Computed values

diamond cubic Si [Fd-3m], Ag on Si's site, charge 0, spin 1/2, about Cs symmetry, nucleus: Si with 3 Si at 2.32 to 2.34 Å and 1 Ag at 2.45 Å, 4.0 Å from the atom with the most spin by PBEsol on HSE06 geometries (remark: not the lowest state that a search found; not HSE06's ground state; may be spin-contaminated; sensitive to the k-mesh; rough, as it's sensitive to the k-mesh; the isotropic part lacks core polarization) => isotropic hyperfine constant a(²⁹Si) -63.5 MHz, b(²⁹Si) (A∥ = a + 2b) -18.7 MHz
beta-N4Si3, P-on-Si substitution adjacent to interstitial H, charge +1, spin 1/2, about C1 symmetry, nucleus: Si with 4 N at 1.73 to 1.74 Å, 2.66 Å from the atom with the most spin by PBEsol on HSE06 geometries (remark: this charge is never the stable one; the isotropic part lacks core polarization) => isotropic hyperfine constant a(²⁹Si) -2.71 MHz, b(²⁹Si) (A∥ = a + 2b) -0.52 MHz
4H-CSi, As-on-Si substitution adjacent to interstitial H, 4H polytype, charge +1, spin 1/2, on the quasi-cubic site of Si, about Cs symmetry, nucleus: Si with 4 C at 1.87 Å and 1 H at 1.94 Å, 3.26 Å from the atom with the most spin by hybrid DFT (HSE06) (remark: this charge is never the stable one; the isotropic part lacks core polarization) => isotropic hyperfine constant a(²⁹Si) -43.6 MHz, b(²⁹Si) (A∥ = a + 2b) -2.87 MHz
α-quartz SiO2 [P3221], Zr on Si's site next to interstitial O, charge +2, spin 1, about C1 symmetry, nucleus: Si with 4 O at 1.56 to 1.91 Å, 2.76 Å from the atom with the most spin by r2SCAN on HSE06 geometries (remark: the isotropic part lacks core polarization) => isotropic hyperfine constant a(²⁹Si) -12.1 MHz, b(²⁹Si) (A∥ = a + 2b) -2.67 MHz
zinc blende Si0.5Ge0.5, interstitial B, an ordered alloy, charge 0, spin 1/2, about Cs symmetry, nucleus: Si with 1 B at 1.95 Å and 3 Ge at 2.38 to 2.45 Å, 3.31 Å from the atom with the most spin by PBEsol on HSE06 geometries (remark: this charge is never the stable one; the isotropic part lacks core polarization) => isotropic hyperfine constant a(²⁹Si) -70.0 MHz, b(²⁹Si) (A∥ = a + 2b) -1.64 MHz